Simulation summary

According to HSE06 hybrid DFT, Pd on Al's site in rhombohedral LaAlO3 (R-3c) has a zero-phonon line energy E_ZPL for capture of an electron by the defect with charge +1 of 2.85 eV, a reorganization energy for electron capture by the q = +1 defect of 1.36 eV, a mean energy of the phonons coupled to electron capture by a center of charge +1 of 85 meV, a lower bound to the Huang-Rhys S factor for electron capture at a centre in charge state +1 of 16.1, a classical electron capture barrier for charge state +1 of 0.41 eV and a luminescence band maximum for radiative capture of an electron by the defect with charge +1 of 1.49 eV.
At the r2SCAN with half a core hole level, an O atom (neighbours Zn at 1.98 Å (which has 4 O), Zn at 2.04 Å (4 O), In at 2.20 Å (6 O), In at 2.24 Å (5 O)) in a-InZnO (In:Zn = 1:3) (pristine, quenched model 6, 1 eV broadening, energies calibrated against the measured ZnO peak) (remark: not checked against measurements; a learned potential made the glass) shows an O K-edge XANES peak height (absolute cross section, peak 1 of 2) of 0.99 Mb and a σ_peak (O K-edge, 2nd of 2 peaks) of 0.96 Mb.
According to RPBE-D3(0) on r2SCAN+rVV10 geometries, one F atom on free-standing monolayer H-phase WSe2 with the closest cross-face pair of Se vacancies (remark: r2SCAN+rVV10 missed the one such barrier measured; bonds of the sheet break open; partly strain, at r2SCAN+rVV10's lattice constant) has an E(TS) − E(sheet) − E(free atom) for passage through the sheet of -1.35 eV, a transition-state energy for passing through the sheet, relative to ½ F2 of -0.37 eV and an energy at the highest point of the path through the sheet, relative to an adatom on the pristine sheet of 0.32 eV.
According to RPBE//rev-vdW-DF2, Al(CH3)3 adsorbed on Al-terminated Al3Ta(110) precovered with 17.9 Ta per nm² (slab area 1.4 × 10⁻¹⁴ cm² per cell) (remark: the same calculation in rev-vdW-DF2 missed its lab check on clean surfaces; an adsorbed state may be short-lived; it may split as it lands) has an adsorption energy, with more negative values meaning stronger binding of -1.83 eV.
According to r2SCAN+rVV10, the band of the bend of OH bonded to three Al (mixed with the antisymmetric Al-O stretch of OH bonded to three Al; the lower in wavenumber of 2 such; 7 modes per cell) on hydroxylated α-Al2O3(0001), with 5.1 terminal OH and 5.1 bridging OH per nm² (1.4 nm² cell) (remark: such values missed their lab check in r2SCAN+rVV10) has a ν̃_harm of the band's lowest-wavenumber component of 695 cm-1 and a position of the band's highest-lying mode in the harmonic approximation of 744 cm-1.
At the r2SCAN meta-GGA level, a missing oxygen atom near the interface of o-Hf0.5Zr0.5O2(100) on a-Al2O3 (2.9 Å into the amorphous Al2O3 from interface 2, at a site bonded to 3 Al, Fermi level at the VBM of orthorhombic Hf0.5Zr0.5O2, against O2 molecules) (remark: one site in one model; not checked against measurements) shows a defect formation energy in charge state +1 of 2.93 eV and a defect formation energy in charge state 0 of 6.21 eV.
According to optB88-vdW//rev-vdW-DF2, Al(N,N'-dimethylacetamidinate)I2 on Al-terminated Ni2Al3(10-11) (Me-amd: N,N'-dimethylacetamidinate) (remark: the same calculation in rev-vdW-DF2 missed its lab check; an adsorbate has partly split; some starts fell apart, so it may be short-lived) has an adsorption energy, with more negative values meaning stronger binding of -2.88 eV and an E_form (ref. Al(s), CH4(g), NH3(g), HI(g), H2(g)) of -2.01 eV.
According to r2SCAN ΔSCF, the O atom (of those within 4 Å) whose 1s level changes most at an O vacancy (charge +2) in a-GaZnO (Ga:Zn = 2:1) (remark: not checked against measurements; a learned potential made the glass; some sites include a lasting rearrangement of the glass) has an O 1s binding energy shift scatter (1σ, 34 sites) of 0.49 eV.
According to PBEsol on HSE06 geometries, a defect pair of zirconium-site lanthanum and a missing oxygen atom in baddeleyite (zirconia) (charge 0, spin 1/2, on the O site with 3 Zr at a mean 2.09 Å, about C1 symmetry, nucleus: Zr with 6 O at 2.03 to 2.28 Å, with the most spin) (remark: hardly checked against measurements for such a metal; much of the isotropic part may be the PAW potential's error; the isotropic part is numerically unsure by about 3 MHz; the orbital term is left out, and may be large; the isotropic part lacks core polarization) has a ⁹¹Zr Fermi contact term A_iso of -55.6 MHz.
According to r2SCAN on rescaled PBEsol geometries, a free-standing (100) slab, 2.94 nm thick, of nickel (Fm-3m, #225) (17-atomic-layer-thick film) has an electronic density of states at the Fermi energy, N(E_F) of 1.21 states/(eV atom).
According to HSE06 hybrid DFT, a defect pair of a carbon antisite on the silicon site and carbon-site fluorine in 4H-silicon carbide (4H polytype, charge 0, spin 1/2, on the hexagonal site of Si and the quasi-cubic site of C, about Cs symmetry, nucleus: C with 1 C at 1.57 Å and 3 Si at 1.90 to 1.95 Å, 1.57 Å from the atom with the most spin, mean of 2 alike) has a ¹³C isotropic hyperfine parameter a_iso of -19.1 MHz, a ¹³C anisotropic hyperfine parameter b (A∥ = a + 2b) of 1.82 MHz, a net spin within the atom's Voronoi cell of 0.015 electrons, a l = 0 projected spin population in the atom's PAW sphere of -0.003 electrons and a p-orbital spin population in the atom's PAW sphere of -0.008 electrons.
According to r2SCAN+rVV10, the reaction Ga-O-H* + SiCl4 → Ga-O-SiCl3* + HCl (next cycle's ligand exchange; following O-H* + GaMe3 → O-GaMe2* + CH4 and then O-GaMe2* + H2O → O-GaMe(OH)* + CH4 and then O-GaMe(OH)* + H2O → O-Ga(OH)2* + CH4; the grafted Ga is bonded to one O and one OH of the surface) on α-cristobalite SiO2(101) with 4.9 single silanols per nm² (1.63 nm² cell) (remark: the saddle covers only part of the step; the starting surface has a lower form) has an outward dipole change Δμ per cell (TS − initial surface) of -0.41 e Å.
At the PBEsol on r2SCAN+rVV10 geometries level, Ga/Ta-substituted BaTiO3 in the perovskite structure (1 Ti-site Ga and 1 Ti-site Ta per 8 f.u.) (lowest-energy configuration found, zero stress, space group Cm, pseudocubic axes with a ≤ b ≤ c) (remark: this method missed its lab check) shows an electronic dielectric constant along a of 5.79, an ion-clamped dielectric constant along b of 5.79 and a high-frequency relative permittivity parallel to the c axis of 5.64.
At the r2SCAN molecular dynamics level, the recoil ejection of HfF5 from the surface of monoclinic HfO2(-111) after fluorination to a coverage of 18.3 F/nm² (HfF5 (bridging ligands included) given a 11.4 eV kick normal to and out of the surface, 3 Hf-O and 7 F-Hf bonds to the surface, Hf lying 1.78 Å below the top atom, 1.31 nm² lateral cell, 0 K, one MD run, desorbing fragment = kicked atoms with retained ligands, minus any fragments that broke loose) (remark: may be off, as the trajectory didn't conserve energy well) shows an upward displacement of the departing fragment at t = 20.04 fs of 0.53 angstrom, an upward displacement of the departing fragment at t = 44.04 fs of 1.03 angstrom, an upward displacement of the departing fragment at t = 74.04 fs of 1.53 angstrom, an upward displacement of the departing fragment at t = 109.49 fs of 2.01 angstrom, an upward displacement of the departing fragment at t = 157.51 fs of 2.62 angstrom and an upward displacement of the departing fragment at t = 214.01 fs of 3.00 angstrom.
According to DFT (PBEsol), Y-doped antipolar orthorhombic Pbca HfO2 with 6.25% Y on the cation sites and 1.56% charge-compensating O vacancies on the O sites (polar-phase (111) in-plane lattice, ε_∥ = -2%, this phase in its lowest-energy epitaxial orientation, single quasirandom Hf30Y2O63 supercell) (remark: not checked against measurements) has an energy difference from the polar Pca2_1 film, E − E_film(Pca2_1) of -11.6 meV per formula unit.
At the ωB97X-D3(BJ) level, an intermediate of the gas-phase oxidative addition Rh(EtCp)(CO) + CH4 → RhH(EtCp)(CH3)(CO) (singlet spin state, old bonds retained alongside the new) shows a C-H bond length (bond that breaks during the reaction) of 1.14 angstrom, a Mayer bond order (MBO) of the C–H bond cleaved during the reaction of 0.82, a r_Rh–C (bond formed during the reaction) of 2.48 angstrom, a Rh-C Mayer bond order (bond formed by the reaction) of 0.25, a r_Rh–H (bond formed during the reaction) of 1.88 angstrom and a Rh-H Mayer bond order (bond formed by the reaction) of 0.20.
According to ωB97M-V/SMD//B3LYP-D4, the aqueous cleavage of the Al-O bond of [AlF2(H2O)3-OH2]⁺ by water (aqua ligand exchange, in pure water, 3 extra water molecules treated explicitly) (remark: this method missed its lab check; the change with temperature is unreliable; ωB97M-V's barriers on metals are below measured ones) has an activation free energy at 80 °C (largest rise from the reactants or any earlier minimum) of 38.1 kJ/mol and a decadic logarithm of the Eyring–Polanyi rate per bond in s⁻¹ at 80 °C in neat water of 7.2.
At the HSE06 hybrid DFT level, aluminum-site lead in InAl7N8 (Cm, #8) (chemically ordered alloy, 2a site, 4 N neighbors, mean bond length 1.91 Å) (remark: spin-orbit coupling matters here, and is left out; a charge may not be stable; the host's gap may be too narrow; this method missed its lab check) shows a (+1/0) thermodynamic transition level above the valence band edge of 3.02 eV, a (+1/0) thermodynamic transition level below the conduction band edge of 1.52 eV, a (0/-1) thermodynamic transition level above the valence band edge of 3.22 eV and a (0/-1) thermodynamic transition level below the conduction band edge of 1.32 eV.
According to r2SCAN meta-GGA, Mg diffusion along the Σ7(321)[-111] STGB in fcc Al (remark: this method missed its lab check) has an energy difference between substitutional Mg and the most stable state of Mg there of 0.00 eV, an E(Mg_Al + V_Al pair) − E(most stable Mg state there) of 0.23 eV and an excess energy of interstitial or interstitialcy Mg over the most favorable Mg state there of 0.38 eV.
According to LAK on r2SCAN geometries, an O atom (neighbours Ga at 1.81 Å (which has 4 O), Ga at 1.87 Å (4 O), In at 2.17 Å (4 O); 2.36 Å from the defect) at interstitial H (charge -1; as H on metal; nearest metals Ga at 1.8 Å, In at 2.0 Å, In at 2.7 Å, Ga at 3.2 Å and In at 3.4 Å) in amorphous In-Ga oxide (In:Ga = 1:2) (remark: such values missed their lab check; a learned potential made the glass; usually not the lowest form at this charge) has a ¹⁷O NMR quadrupolar coupling parameter C_Q of 4.58 MHz and a quadrupole asymmetry parameter η of 0.44.
At the r2SCAN meta-GGA level, tin diffusion in the Mo lattice (remark: this method missed its lab check) shows an E_m of the substitutional Sn–Mo vacancy pair of 1.75 eV.
At the r2SCAN molecular dynamics level, one impact of a neutral 15 eV Ar atom on clean MgO(100) surface (normal incidence, on a line 1.09 Å from O and 1.11 Å from Mg, both at the top, slab at 0 K, depth measured down from the highest host atom, negative above it) (remark: the total energy wasn't well conserved; one trajectory, not a mean) shows an E_kin of the slab at 74.7 fs of 3.42 eV, an E_kin of the slab at 104.7 fs of 6.00 eV, an E_kin of the slab at 122.7 fs of 7.15 eV, an E_kin of the slab at 136.8 fs of 5.17 eV, an E_kin of the slab at 151.4 fs of 4.28 eV and an E_kin of the slab at 166 fs of 5.09 eV.
According to r2SCAN meta-GGA, an O atom (bonded to 3 In at 2.05 to 2.21 Å) in In2O3 in the amorphous phase (undefected host, quenched structure no. 7) (remark: such values missed their lab check; a learned potential made the glass) has a ¹⁷O NMR quadrupolar coupling parameter C_Q of -5.17 MHz and a quadrupole asymmetry parameter η of 0.55.
According to HSE06 on r2SCAN geometries, Fd-3m Si_(1−x)Zn_x with x = 1.56% (7.7×10²⁰ substitutional Zn atoms per cm³) (periodic neutral impurities, r2SCAN lattice of the undoped host, spin-orbit coupling neglected) (remark: not checked against measurements) has a computed intrinsic band gap of the host material of 1.142 eV.
According to ωB97X-D3(BJ), the entrance-channel complex of the gas-phase MoO(OH)Cl3 + H2O → MoO(OH)2Cl2 + HCl protolysis (in the singlet electronic state) has a Mo-Cl bond length (bond that breaks during the reaction) of 2.32 angstrom, a Mayer bond order (MBO) of the Mo–Cl bond cleaved during the reaction of 1.01, a H-O bond length (bond that breaks during the reaction) of 0.97 angstrom, a Mayer bond order (MBO) of the H–O bond cleaved during the reaction of 0.96, a r_Mo–O (bond formed during the reaction) of 2.49 angstrom and a Mo-O Mayer bond order (bond formed by the reaction) of 0.27.
At the r2SCAN+rVV10//rev-vdW-DF2 level, the reaction H2O* + O* → 2 OH* on Al/Rh-terminated RhAl(110) precovered with 8.9 O per nm² (slab area 1.01 × 10⁻¹⁴ cm² per cell) (remark: not checked against measurements; the surface itself rearranges; the layer rearranges into a higher form than its reference, and a lower one may exist; may include a further rebuilding of the surface) shows a reaction energy for separately adsorbed reactants and products of -0.83 eV.
According to HSE06 + one-dimensional multiphonon theory, technetium at a substitutional site in diamond-cubic germanium (spin magnetic moments of 1 and 0 μB in charge states 0 and -1, respectively) (remark: other routes probably dominate; such values missed their lab check badly, and real capture can be far faster) has a direct NMP hole capture cross section, 300 K, charge state -1 of 4.3e-20 cm², a direct NMP hole capture cross section, 150 K, charge state -1 of 8.1e-20 cm², a direct NMP hole capture cross section, 450 K, charge state -1 of 2.9e-20 cm², a C_p (300 K, direct multiphonon capture, defect charge q = -1 before capture) of 8.2e-13 cm³/s and an apparent activation energy E_σ for hole capture at charge -1, from the cross-section near 300 K of -0.03 eV.
At the DFT-LDA level, polar orthorhombic (Pca21) Hf0.75Zr0.25O2 with Ge on 6.25% of the cation sites (stress-free, one quasi-random Hf23Zr7Ge2O64 cell, lowest unconstrained path found for polarization reversal in 32 formula units) (remark: not checked against measurements) shows a ferroelectric switching barrier of 31.4 meV per formula unit.
According to RPBE//rev-vdW-DF2, the reaction Al(dmap)I2* → Al(dmap)I* + I* on Al/Ni-terminated NiAl(110) (dmap: 1-dimethylamino-2-propoxide) (remark: the barrier may be too low, as DFT didn't follow the whole path) has a transition-state energy relative to the gas-phase reactant of 0.24 eV.
At the HSE06 on r2SCAN geometries level, a Ga atom (bonded to 4 O at 1.82 to 1.88 Å) in a-In–Ga–Zn–O with cation ratio In:Ga:Zn = 2:1:3 (undefected host, quenched structure no. 7) (remark: such values missed their lab check; a learned potential made the glass) shows a gallium-71 quadrupolar coupling C_Q of -6.7 MHz.
According to HSE06 + transition-state theory with a kT/h prefactor, a near-interface As dangling bond back-bonded to three Ga atoms in HfO2/GaAs(110) (1.2 Å into the GaAs from interface 2, the lower (110) face of GaAs against HfO2, total charge +1, reaction: As-H → bare As + H in a nearby bond) (remark: one path at one site in one model; the bonds that change differ from those named; a carrier stays in the bands, so the reacting atoms have another charge; not checked against measurements) has a log10 of the ZPE-corrected forward rate constant in s⁻¹ at 125 °C of -4.0, a log10 of the ZPE-corrected forward rate constant in s⁻¹ at 400 °C of 3.2, a decadic logarithm of the ZPVE-corrected rate constant of the reverse reaction in s⁻¹ at 125 °C of -4.1 and a decadic logarithm of the ZPVE-corrected rate constant of the reverse reaction in s⁻¹ at 400 °C of 3.1.
According to RPBE ΔSCF on r2SCAN+rVV10 geometries, a C atom (bonded to 2 O and C) of intact adsorbed EtCOOH on Ir(111) surface with a 1/4 ML (2×2) oxygen overlayer in fcc hollow sites (adsorbed at an areal density of 0.98/nm²) (remark: its lab check passed, but had no case like this; at best metastable, as a reacted form is lower) has a C 1s binding energy (referenced to the Fermi level, calibrated to one measured line) of 287.42 eV.